Computed values

Calculations on a neutral vacancy on the sulfur sublattice in Ni3Rb2S4 (Fmmm) (36-atom cell) with r2SCAN+rVV10 yield a calculated widest gap in the density of states around EF of 0.893 eV and a calculated gap between the highest occupied and lowest unoccupied levels of 0.893 eV. With PET-MAD-S 1.6 (machine-learned potential), we obtain for Sc4SbTeSeS (P2/m) an enthalpy of formation of -1.59 eV/atom. Calculations on a (1 1 0) slab of B2PAs (I-42d) (6.6 Å film) with TASK yield an ionization potential (IP) of 5.57 eV. Calculations on indium-site germanium (next to 8 In and 4 Y) in In6ScY (P4/mmm) (1 in 24) with r2SCAN+rVV10 yield a density of states within about 0.4 eV of the Fermi energy of 0.394 states/eV per atom. Calculations on a (1 1 0) slab of Na3BrI2 (I4/mmm) (6.3 Å film) with WC yield an ionization potential (IP) of 6.34 eV. With HSE06, we obtain for a (10-10) slab of Sn2InPd2Au (P-3m1) (4.0 Å film) (remark: doubtful: it includes the strain energy of another functional's geometry) a surface formation energy of 0.63 J/m2. Calculations on a nanosheet of TaInOBr4 (C2) (1 layer) with r2SCAN+rVV10 yield a CBM depth below vacuum of 5.15 eV. With HSE06, we obtain for NiPdRu2Ge4 (Pm) an average volume per atom of 14.6 Å^3/atom. With HISS, we obtain for the (11-20) surface of CaZnPH (P63mc) (7.9 Å film) a calculated band gap of 2.58 eV. Calculations on a (11-20) slab of 4H hexagonal Ag (8.6 Å film) with HSE06 (remark: doubtful: it includes the strain energy of another functional's geometry) yield a surface formation energy of 0.84 J/m2. In experiments on Ag (Fm-3m), the mean surface energy is 1.12 J/m² (polycrystal). Calculations on Pb substituting for Ru in CsCl-type RuSi (Pm-3m) (12.5% Pb) with HSE06 yield a density of states within about 0.4 eV of the Fermi energy of 0.381 states/eV per atom. With HSE06, we obtain for In2SbSe (C2/m) an average volume per atom of 26.3 Å^3/atom. With PBEsol, we obtain for sulfur-site bismuth (next to 6 Mg) in ordered Mg0.75Cd0.125Zn0.125S (P4/mmm) (1 in 16) (remark: doubtful) a net spin magnetic moment per cell of 0.259 μB and a maximum local spin moment of 0.080 μB. Calculations on fluorine-site oxygen (next to 1 Al) in AlMgNa2F7 weberite (1 in 28) with PBEsol yield a net spin magnetic moment per cell of 1 μB and a maximum local spin moment of 0.785 μB. Calculations on a neutral Co-on-Sc antisite in Sc3Co2In4 (P-6) (27-atom cell, from the pure elements) with LDA (remark: doubtful: it includes the strain energy of another functional's geometry) yield a formation energy of 3.01 eV. Calculations on a neutral vacancy on the aluminum sublattice (site 1 of 3) in Al3PtY4 (Pmm2) (32-atom cell) with r²SCAN yield an average outward displacement of the defect's nearest neighbors of -0.047 Å and a maximum displacement of a host atom from its unrelaxed position of 0.124 Å. With MACE-MPA-0 (machine-learned potential), we obtain for a neutral nickel antisite on the scandium site in InNiIrSc (F-43m) (32-atom cell, from the pure elements) a formation energy of 2.43 eV. With SCAN, we obtain for a neutral Al vacancy (site 4 of 5) in InAl5N5As (P3m1) (36-atom cell, from the pure elements) (remark: doubtful: it includes the strain energy of another functional's geometry) a formation energy of 3.71 eV. With MACE-MPA-0 (machine-learned potential), we obtain for L12 Ni3Ge (Pm-3m) an average volume per atom of 11.4 Å^3/atom. With LDA, we obtain for Sr2Ir3Rh (R-3m) a density of states within about 0.4 eV of the Fermi energy of 1.080 states/eV per atom. With LDA, we obtain for a (1 0 0) slab of Zr2HfCN2 (I4/mmm) (9.7 Å film) a calculated band gap of 0.00 eV. With HSE06, we obtain for ordered Cd0.5Zn0.5O (Cmc2_1) a calculated band gap of 1.34 eV. With rev-vdW-DF2, we obtain for the (100) surface of HfVGe (P4/nmm) (3.7 Å film) (remark: doubtful: it includes the strain energy of another functional's geometry) a surface formation energy of 2.48 J/m2. Calculations on Nb2Ta2C5 (Cm) with PBEsol yield a calculated band gap of 0.00 eV.